{"compound": "LaPdSn2", "space_group": "Cmcm", "system": "r2SCAN structure, axes a < c < b", "method": "r²SCAN", "Fermi velocity averaged over the Fermi surface [×10⁵ m/s]": 6.70}
{"compound": "an isolated pair of neutral Ne and Tl atoms", "system": "lowest electronic state found, classical scattering by the repulsive part of the potential, by centre-of-mass energy", "method": "scalar-relativistic CCSD(T)", "remark": "not checked against measurements", "σm at 100 eV [Å²]": 3.78, "σm at 300 eV [Å²]": 2.26, "σm at 1000 eV [Å²]": 1.15, "σm at 3000 eV [Å²]": 0.566}
{"compound": "gaseous PdOF⁻", "system": "triplet, anion of: fluorooxopalladium", "method": "r²SCAN-D4//ωB97X-D3(BJ)", "remark": "the singlet is spin-contaminated, so the true gap is probably about twice this", "singlet–triplet splitting ΔEST (singlet minus triplet, no ZPE) [eV]": 0.34}
{"compound": "a-InGaZnO4 (cooling rate 3 K/ps)", "system": "Zn atom (bonded to 4 O at 1.94 to 1.99 Å), defect-free, melt-quenched sample 2", "method": "r²SCAN", "remark": "such values missed their lab check; a learned potential made the glass", "⁶⁷Zn quadrupole coupling C_Q (eQV_zz/h) [MHz]": 20.2, "quadrupolar asymmetry": 0.54}
{"compound": "bare Mo(110)", "system": "reaction C5H7O2* + H2O → Hacac + OH* at a full inhibitor layer of acetylacetone (enol) (bound by Hacac → C5H7O2* + ½ H2; 3.3 per nm²), 1.54 nm² cell", "method": "RPBE//r²SCAN+rVV10", "remark": "r2SCAN+rVV10 missed its lab check on layers' densities and losses; the reference surface relaxed to a lower form", "reaction energy before product desorption, relative to the separated reactants [eV]": 0.97, "ΔE, separated reactants → separated products [eV]": -0.43, "reaction energy from the separated reactants to the separated products, with the surface annealed [eV]": -1.24, "ΔE_des (gaseous product) [eV]": -1.40}
{"compound": "reactant complex of the gas-phase reaction Al(CH3CH(CH3)O)(CH3)2 + cyclo[OSiH2OSiH2OSiH2OSiH2] → Al(OSiH2OSiH2OSiH2OSiH2CH3)(CH3CH(CH3)O)(CH3)", "system": "singlet; second reactant: a molecular model of a siloxane ring of four Si; surface modeled: silica", "method": "ωB97X-D3(BJ)", "length of the Al–C bond that is cleaved in the reaction [Å]": 1.95, "Al–C Mayer BO (bond cleaved in the reaction)": 1.15, "length of the Si–O bond that is cleaved in the reaction [Å]": 1.67, "Si–O Mayer BO (bond cleaved in the reaction)": 0.98, "Al–O distance (bond formed in the reaction) [Å]": 1.89, "Al-O Mayer bond order (bond formed by the reaction)": 0.55}
{"compound": "bare Ru(0001)", "system": "reaction OctPO3H2 → C8H18O3P* + H* (by C-H scission; OctPO3H2 = octylphosphonic acid), 1.57 nm² cell", "method": "RPBE//r²SCAN+rVV10", "remark": "not checked against measurements", "reaction energy to the adsorbed products relative to the separated reactants (annealed surface) [eV]": 0.76}
{"compound": "free-standing ZrO2 slab (parent phase: polar orthorhombic Pca21, orientation: (100), cation layers: 6)", "system": "polar axis along c, 2 O replaced by NH on each surface per 26 Å² cell", "method": "one-shot HSE06 on r²SCAN+rVV10 orbitals and geometries", "remark": "not checked against measurements; sensitive to the arrangement of H; the k-mesh can miss a band edge", "IP (average of both sides) [eV]": 6.09, "electron affinity referenced to the mean vacuum level of the two surfaces [eV]": 1.80, "calculated Eg (counting any surface states) [eV]": 4.29}
{"compound": "hydroxylated alpha-Al2O3 (0001) carrying 15.3 × 10¹⁴ bridging OH/cm²", "system": "band of the Al-O stretch of OH bonded to two Al (2 modes per cell) at the reacting site before the step O-H* + O-MoF5* → (O)2MoF4* + HF (earlier: MoF6 binds at O-H and loses F as HF), 1.4 nm² surface cell", "method": "rev-vdW-DF2", "mean length of the bonds involved in the stretch [Å]": 1.811}
{"compound": "slab model of the monoclinic HfO2 (001) surface (P21/c, free-standing, 6 cation layers)", "system": "adsorbate density 2 NH3/26 Å² on each face", "method": "HSE06 on r²SCAN+rVV10 geometries", "remark": "not checked against measurements; the lowest empty level may be a vacuum state; sensitive to the arrangement of H; the k-mesh can miss a band edge", "electron affinity referenced to the mean vacuum level of the two surfaces [eV]": 0.68, "calculated Eg (counting any surface states) [eV]": 4.30}
{"compound": "free pair of neutral krypton and cesium atoms", "system": "lowest-lying state found, measured from the free-atom dissociation limit", "method": "scalar-relativistic LDA", "remark": "not checked against measurements", "V(r = 2.2 Å) [eV]": 5.305, "V(r = 2.4 Å) [eV]": 2.697, "V(r = 2.6 Å) [eV]": 1.310, "V(r = 2.8 Å) [eV]": 0.594, "V(r = 3 Å) [eV]": 0.239, "V(r = 3.25 Å) [eV]": 0.045}
{"compound": "free pair of neutral tin and barium atoms", "system": "lowest electronic state found, head-on collision, vs. center-of-mass energy", "method": "scalar-relativistic PBE0", "remark": "not checked against measurements", "distance of closest approach r0 at E = 1000 eV [Å]": 0.742, "distance of closest approach r0 at E = 3000 eV [Å]": 0.534}
{"compound": "aqueous Si–Si bond cleavage in Si(SiH3)F2-SiH3 (a cluster model of silicon) by H2O with the assistance of NH3", "system": "3 additional explicit H₂O, etchant at 1 mol L⁻¹, associative reaction path", "method": "r²SCAN-D4/SMD//B3LYP-D4", "remark": "this method missed its lab check", "reactant-complex free energy at 25 °C, referenced to the free reactants [kJ mol⁻¹]": 16.9, "Gibbs free energy of the first transition state (Si-O bond formation and 2 H transfers) relative to the separated reactants at 25 °C [kJ mol⁻¹]": 22.1, "ΔG(INT) vs. separated reactants (adduct, 25 °C) [kJ mol⁻¹]": -20.8, "G_rel(TS2) for Si-Si scission and H transfer (T = 25 °C, isolated reactants = 0) [kJ mol⁻¹]": 26.7, "relative free energy of the product complex (PC) at 25 °C, with the sum of the isolated reactants set to zero [kJ mol⁻¹]": -128.7}
{"compound": "wurtzite CoO(0001) with 5.7 bridging OH per nm² (a model of cobalt's native oxide)", "system": "3-hexyne adsorbed, 1.40 nm² cell", "method": "HSE06-D3(BJ)//r²SCAN+rVV10", "remark": "not checked against measurements", "molecular adsorption energy, E(surface + molecule) − E(surface) − E(molecule) [eV]": -0.70}
{"compound": "In-Ga-Zn oxide (amorphous, 1:1:2 metal atomic ratio)", "system": "O atom (of a hydroxyl; neighbours Zn at 1.98 Å (which has 5 O), Zn at 2.05 Å (4 O), In at 2.33 Å (6 O); H at 1.002 Å; 1.0 Å from the defect) at interstitial H (charge +1; as a hydroxyl; nearest metals Zn at 2.2 Å, Zn at 2.4 Å, Zn at 2.5 Å, Ga at 2.5 Å and In at 2.7 Å)", "method": "LAK on r²SCAN geometries", "remark": "such values missed their lab check; a learned potential made the glass", "¹⁷O C_Q [MHz]": -4.19, "quadrupolar asymmetry": 0.05}
{"compound": "breaking of the Si-N bond of the SiN_x model cluster Si(NHSiH3)(OH)2-NHSiH3 by the HF/H3O⁺ pair in water", "system": "3 extra explicit H2O, [preassociated etchant] = 1 M, associative mechanism", "method": "ωB97M-V/SMD//B3LYP-D4", "remark": "this method missed its lab check; rough, as its top isn't a saddle; ωB97M-V's Si-N barriers are far below those from measured etch rates", "overall free-energy barrier ΔG‡ (25 °C, largest climb from the reactants or any earlier minimum) [kJ mol⁻¹]": 37.5, "log10 k (Eyring, per bond, k in s⁻¹, 25 °C, 1 M preassociated etchant)": 6.2}
{"compound": "aqueous cleavage of the B-N bond of B(OH)2-NHB(NH2)2 (a cluster model of boron nitride) by HF2⁻", "system": "3 additional explicit H₂O, etchant at 1 mol L⁻¹, associative reaction path", "method": "ωB97M-V/SMD//B3LYP-D4", "remark": "this method missed its lab check", "electronic energy of the entrance-channel complex relative to the separated-reactant asymptote [kJ mol⁻¹]": -49.3, "electronic energy of TS1 (B–F bond formation) relative to the isolated reactants [kJ mol⁻¹]": -16.5, "ΔEel (separated reactants → INT1 adduct) [kJ mol⁻¹]": -46.3, "electronic energy ΔE of the second TS (transfer of 2 H) measured from the separated reactants [kJ mol⁻¹]": -9.5, "ΔEel(separated reactants → adduct IM2) [kJ mol⁻¹]": -73.2, "third-step (B–N bond scission) transition-state electronic energy relative to the reactants at infinite separation [kJ mol⁻¹]": -42.9}
{"compound": "YAG (Y3Al5O12)", "system": "Na substitutional on Al (NaAl), Wyckoff 16a site with 6 O neighbours, mean distance 1.92 Å, chemical potentials set to the elemental phases", "method": "rev-vdW-DF2 with HSE06 band edges", "remark": "a lower state may be missing; not checked against measurements", "energy of defect formation with the Fermi level at the gap centre [eV]": 5.88, "defect charge state q (EF at midgap) [e]": -2}
{"compound": "a 5-layer stack of BN in Ab Bc Ab Ba Ac stacking", "system": "sites lettered from the bottom, anions in capitals", "method": "r²SCAN+rVV10", "remark": "not checked against measurements", "VBM at K relative to the vacuum level above [eV]": -5.977, "wavefunction weight on layer 1 from the bottom at the valence band edge Ev [%]": 98, "wavefunction weight on layer 2 from the bottom at the valence band edge Ev [%]": 0.00, "wavefunction weight on layer 3 from the bottom at the valence band edge Ev [%]": 2, "wavefunction weight on layer 4 from the bottom at the valence band edge Ev [%]": 0.00, "wavefunction weight on layer 5 from the bottom at the valence band edge Ev [%]": 0.00}
{"compound": "TaNBr4(ads) on nitrogen-terminated ε-TaN(10-11)", "method": "rev-vdW-DF2", "remark": "some starts fell apart, so it may be short-lived", "net QTAIM charge on the adsorbate [e]": -1.57, "work function change upon adsorption at one adsorbate per 1.12 nm² [eV]": 0.97, "ω_max of the adsorbate (harmonic) [cm⁻¹]": 757}
{"compound": "gaseous HfCp(NMe2)3⁺", "system": "doublet, cation of: (cyclopentadienyl)tris(dimethylamido)hafnium", "method": "ωB97X-D3(BJ)", "Hf Hirshfeld charge [e]": 0.63, "total Hirshfeld charge of the cyclopentadienyl group [e]": 0.11, "q_min (Hirshfeld, one NMe2 ligand) [e]": -0.07, "highest charge on one dimethylamino ligand from Hirshfeld population analysis [e]": 0.37, "unpaired spin population on hafnium from Hirshfeld analysis": -0.01, "Cp spin population (Hirshfeld)": 0.05}
{"compound": "amorphous In-Ga-Zn oxide (In:Ga:Zn = 10:1:1)", "system": "O atom (bonded to 3 In and 1 Zn; 3.56 Å from the defect) at an O vacancy (charge 0; the missing O was bonded to 3 In; nearest metals In at 2.0 Å, In at 2.1 Å, In at 2.3 Å, In at 2.9 Å and Zn at 3.2 Å)", "method": "LAK on r²SCAN geometries", "remark": "such values missed their lab check; a learned potential made the glass; it may ionize in a larger cell", "¹⁷O C_Q [MHz]": -2.63}
{"compound": "water-solvated [Ta(C6H4O2)2(OH)(H2O)2] complex", "system": "pentagonal bipyramidal, singlet, ligand bound by 4 phenolic O; ligand, in any protonation state: catecholate", "method": "B3LYP-D4/C-PCM with no outer waters", "shortest bond length from Ta to the ligand's phenolic O [Å]": 2.033, "longest bond length from Ta to the ligand's phenolic O [Å]": 2.061, "Ta–OH bond length [Å]": 1.926, "Ta–OH2 bond length [Å]": 2.239}
{"compound": "Ir", "space_group": "Fm-3m", "system": "free-standing (111) slab, 3.11 nm thick,, 14 monolayers, 300 K, transport along [10-1]", "method": "r²SCAN", "remark": "not checked against measurements", "G_ball/W [G₀/nm]": 70.6, "ballistic conductance per unit area [×10¹⁵ S/m²]": 1.76, "per-area ballistic conductance ratio (G/A)/(G/A)_bulk": 0.875, "conductivity ratio σ/σ_bulk assuming equal, constant relaxation times": 0.743}
{"compound": "a-SiO2 (4.1 OH/nm²)", "system": "HfCl4 adsorbed on a full inhibitor layer of butyltrihydroxysilane (bound by Si(nBu)(OH)3 + H* → SiC4H11O2* + H2O; 2.8 per nm²), supercell area 1.45 nm², p_gas = 10 Pa", "method": "transition-state theory on rev-vdW-DF2//r²SCAN+rVV10", "remark": "not checked against measurements; one patch of a glass that a learned potential made; the slab has a lower form; with estimated vibrations", "base-10 logarithm of the equilibrium fractional coverage of the intact adsorbate at 250 °C, without reactions": -0.5}
{"compound": "electron-attachment-induced fragmentation of gaseous Ge(SiH3) into SiH3⁻ and a neutral germanium atom", "method": "B2GP-PLYP-D3(BJ)//ωB97X-D3(BJ)", "remark": "not checked against measurements; an atom's spin-orbit lowering may be too small", "0 K thermochemical limit for the reaction [eV]": 1.10}
{"compound": "gas-phase reaction MoHF4 → MoF3 + HF", "method": "r²SCAN-D4//PBE0-D3(BJ)", "remark": "not checked against measurements; the products need a change of spin", "one-step enthalpic barrier at 298 K [kJ mol⁻¹]": 161.0}
{"compound": "gaseous W(NtBu)2Me2", "method": "PBE0-D3(BJ)", "molecular dipole [D]": 0.73, "E(HOMO) [eV]": -6.74, "calculated E_gap (HOMO-LUMO) [eV]": 5.53, "zero-point vibrational energy [kJ mol⁻¹]": 850.5, "standard entropy S° at 298 K [J/(mol K)]": 588, "harmonic IR peak position of the most intense band [cm⁻¹]": 1306}
{"compound": "gas-phase dissociation GeMe3(OH) → GeMe3 + OH", "method": "ωB97M-V//ωB97X-D3(BJ)", "remark": "not checked against measurements", "bond cleavage energy at 0 K [eV]": 4.54}
{"compound": "Ge⁺ production in the gas phase through e⁻ + GeI → Ge⁺ + I + 2e⁻", "method": "B2GP-PLYP-D3(BJ)//ωB97X-D3(BJ)", "remark": "not checked against measurements", "0 K thermochemical limit for the reaction [eV]": 10.63}
{"compound": "monoclinic Ga2O3", "system": "N substitutional on O (NO), on O bonded to 4 Ga at 2.01 Å on average, magnetization 1 μB per cell at charge 0 and 0 μB per cell at charge -1, not the lowest-energy form at charge 0", "method": "r²SCAN", "remark": "the host also self-traps holes; from an extrapolated curve; such barriers missed their lab check, and real ones can be far lower", "classical hole capture barrier at charge -1 from the configuration coordinate diagram [eV]": 0.00, "Marcus activation energy for hole capture by the defect in charge state -1 [eV]": 0.01}
{"compound": "SnO2:Br (P42/mnm, 2.08% of the O sublattice, [Br] = 1.1×10²¹ cm⁻³)", "system": "periodic array of neutral dopants, at the undoped r2SCAN lattice, site symmetry m, no spin-orbit coupling", "method": "TASK on r²SCAN geometries", "remark": "not checked against measurements; another form is close in energy, and other methods may prefer it", "band velocity renormalization v/v_undoped at the Fermi surface (corrected for Brillouin-zone folding)": 1, "spectral weight retained by the unfolded band at EF [%]": 95, "Br contribution to the band at the Fermi level [%]": 1.8, "host band weight on the substitution site before doping (at the Fermi surface) [%]": 0.9}